Computed values

Task: estimate the DFT-HSE06 result for a fluorine–fluorine defect pair (F_{O}–F_{O}) in alpha-quartz silica (charge -1, spin 1/2, about C1 symmetry, nucleus: O with 2 Si at 1.60 to 1.61 Å, 3.31 Å from the atom with the most spin) (remark: this charge is never the stable one).
Answer: isotropic ¹⁷O HFCC -25.1 MHz, anisotropic part b of the ¹⁷O hyperfine interaction (A∥ = a_iso + 2b) -2.07 MHz, ¹⁷O quadrupolar coupling constant CQ -5.74 MHz, EFG asymmetry (Vxx − Vyy)/Vzz 0.03, spin density integrated over the atom's Voronoi cell 0.040 electrons and s-orbital spin population in the atom's PAW sphere 0.003 electrons

Q: What does r2SCAN on HSE06 geometries give for Au on Hf's site in monoclinic HfO2 (space group P21/c) (charge 0, spin 1/2, about C1 symmetry, nucleus: O with 3 Hf at 2.06 to 2.16 Å and 1 O at 2.36 Å, 2.36 Å from the atom with the most spin) (remark: this charge is never the stable one; in a test radical the isotropic part was over 25% off the all-electron value)?
A: The isotropic ¹⁷O HFCC is -43.9 MHz and the anisotropic part b of the ¹⁷O hyperfine interaction (A∥ = a_iso + 2b) is -33.3 MHz.

Q: What does DFT-HSE06 give for a substitutional phosphorus impurity at the aluminum site (P_{Al}) in α-alumina (charge -1, spin 1/2, about C3 symmetry, nucleus: O with 4 Al at 1.87 to 1.98 Å, 2.9 Å from the atom with the most spin, mean of 3 alike)?
A: The isotropic ¹⁷O HFCC is -14.5 MHz, the anisotropic part b of the ¹⁷O hyperfine interaction (A∥ = a_iso + 2b) is -3.12 MHz, the ¹⁷O quadrupolar coupling constant CQ is 2.30 MHz, the EFG asymmetry (Vxx − Vyy)/Vzz is 0.41, the spin density integrated over the atom's Voronoi cell is 0.029 electrons and the s-orbital spin population in the atom's PAW sphere is 0.002 electrons.

Q: What does DFT-HSE06 give for a fluorine–fluorine defect pair (F_{i}–F_{i}) in bixbyite indium oxide (charge -1, spin 1/2, about C1 symmetry, nucleus: O with 3 In at 2.13 to 2.26 Å and 1 F at 2.31 Å, with the most spin)?
A: The isotropic ¹⁷O HFCC is -50.9 MHz, the anisotropic part b of the ¹⁷O hyperfine interaction (A∥ = a_iso + 2b) is -131 MHz, the ¹⁷O quadrupolar coupling constant CQ is -13.6 MHz, the EFG asymmetry (Vxx − Vyy)/Vzz is 0.06, the spin density integrated over the atom's Voronoi cell is 0.875 electrons and the s-orbital spin population in the atom's PAW sphere is 0.013 electrons.

Task: estimate the DD-PBE0 on HSE06 geometries result for N on O's site in monoclinic ZrO2 (space group P21/c) (charge +2, spin 1/2, on the O site with 3 Zr at a mean 2.09 Å, about C1 symmetry, nucleus: O with 3 Zr at 2.07 to 2.18 Å, 2.63 Å from the atom with the most spin).
Answer: isotropic ¹⁷O HFCC -4.63 MHz, anisotropic part b of the ¹⁷O hyperfine interaction (A∥ = a_iso + 2b) -4.90 MHz and spin density integrated over the atom's Voronoi cell 0.030 electrons

Task: estimate the DD-PBE0 on HSE06 geometries result for Cu on Hf's site in HfZrO4 (space group Pc) (polar orthorhombic phase, Hf and Zr in alternate (001) planes, charge +2, spin 3/2, about C1 symmetry, nucleus: O with 2 Zr at 2.09 Å, 1 O at 2.19 Å and 1 Hf at 2.65 Å, 3.56 Å from the atom with the most spin) (remark: a lower, rearranged state exists).
Answer: isotropic ¹⁷O HFCC -13.3 MHz, anisotropic part b of the ¹⁷O hyperfine interaction (A∥ = a_iso + 2b) -32.6 MHz, ¹⁷O quadrupolar coupling constant CQ -9.94 MHz and spin density integrated over the atom's Voronoi cell 0.617 electrons

Task: estimate the DD-PBE0 on HSE06 geometries result for a silicon–vacancy defect pair (Si_{Ga}–V_{Ga}) in IGZO (space group No. 10) (Ga and Zn ordered in rows, charge -1, spin 1/2, about C1 symmetry, nucleus: O with 2 Ga at 1.89 to 2.20 Å and 2 Zn at 1.98 to 1.99 Å, 2.55 Å from the atom with the most spin) (remark: this charge is never the stable one).
Answer: isotropic ¹⁷O HFCC -25.3 MHz, anisotropic part b of the ¹⁷O hyperfine interaction (A∥ = a_iso + 2b) -15.3 MHz and spin density integrated over the atom's Voronoi cell 0.087 electrons